CaP4 (space group P21/c) by OFR2 (remark: doubtful: it includes the strain energy of another functional's geometry) => formation energy -0.53 eV/atom
Ta<sub>2</sub>WCu (space group Fm-3m, #225) by mBEEF => formation energy 0.11 eV/atom
Ga<sub>2</sub>Se<sub>2</sub>S<sub>3</sub> (space group C2/m, #12) by rVV10 => formation energy -0.43 eV/atom
HfSn2S3Se3 (space group P3m1) by optB88-vdW => formation energy -0.80 eV/atom
orthorhombic Cd<sub>2</sub>SnO<sub>4</sub> by OFR2 => formation energy -1.45 eV/atom
Pb2CdSeTe2 (space group Imm2) by PBEsol => formation energy -0.37 eV/atom
TaNbN (space group P-3m1, #164) by HSE06 (remark: doubtful: it includes the strain energy of another functional's geometry) => formation energy -0.91 eV/atom
Sn3As2Se3S3 (space group P1) by LDA => formation energy -0.27 eV/atom
KLi2F3 (space group I4/mmm) by r2SCAN => formation energy -3.08 eV/atom
Hf<sub>2</sub>CrN (space group R-3m, #166) by r2SCAN (remark: doubtful: two programs disagree under PBEsol) => formation energy -0.73 eV/atom
InSnAs (space group F-43m, #216) by LDA => formation energy 0.20 eV/atom
Sr2AuP (space group Fm-3m) by rMS-RPBEl => formation energy -0.87 eV/atom